DFT results

monocation [In(HCO3)(OH)(H2O)4]⁺ in water solution, octahedral, singlet, ligand bound by 1 O, protonated at O; ligand, in any protonation state: carbonate | ωB97M-V/SMD//B3LYP-D4 with no outer waters | Wiberg bond order of the In–O bond to the ligand 0.38 | Wiberg index W_In–OH 0.61 | lowest In–O(H2O) WBI 0.27 | largest In–water Wiberg bond order 0.30